HfCoB3 (Cmcm) by DFT-PBEsol -> volume 9.0 Å³/atom
LiYbAg2P2 (P-3m1) by DFT-r2SCAN -> lattice constant a 4.226 Å, lattice constant c 6.764 Å, density 7.263 g/cm³, mean distance to the nearest neighbour 2.619 Å, mean distance from P to its 10 nearest neighbours 2.830 Å